DFT results

r²SCAN on r²SCAN+rVV10 geometries predicts that a surface N atom (bonded to 2 H and Al, and to Hf of the adsorbate; donating 2 H bonds to N; 0.1 Å above the adsorbate-free surface's top heavy atom) beside intact adsorbed Hf(NMe2)4 on AlN(10-10) with coadsorbed NH2 and H, one on each first-layer Al and N atom, respectively (coverage 1.08 per nm²) has an atoms-in-molecules (AIM) charge on N in the ground state of -1.60 e and an atoms-in-molecules (AIM) charge on N with the core vacancy present and its charge counted of -1.43 e.